DFT results

At the DD-r2SCAN level, a complex of a Si-on-Hf substitution and a Ta-on-Hf substitution in baddeleyite-type HfO2 (lowest-energy structure taken separately for each charge) (remark: not checked against measurements) shows a (0/−1) CTL above the VBM of 5.50 eV, a pressure coefficient of the (0/-1) transition level relative to the valence band maximum of 41 meV/GPa and a pressure coefficient of the (0/-1) transition level relative to the conduction band, as depth below the CBM of -34 meV/GPa. According to HSE, B on N's site in BN [F-43m] (net spin 1 μB at charge +1 and 2 μB at charge 0) (remark: the spin is unsure) has a (+1/0) CTL above the VBM of 1.34 eV and a (+1/0) CTL below the CBM of 4.45 eV.